Ga2 La1 Y1 Zn2 [P-3m1]; PBEsol; compression modulus 76 GPa
Heusler HfPd2In; rVV10; DOS within ~0.2 eV of EF 0.614 states/eV per atom; mean magnitude of the group velocity on the Fermi surface 4.517 10⁵ m/s; shear modulus (VRH average) 36.16 GPa; E_Hill 99.99 GPa; elastic modulus C11 161.5 GPa; elastic modulus C12 132.3 GPa
Nb5 Ti1 [Cmmm], at 7.5 gigapascals; r²SCAN; DOS within ~0.2 eV of EF 1.414 states/eV per atom
O12 Sc5 W1 Y1 [P1]; PBEsol; static εr 29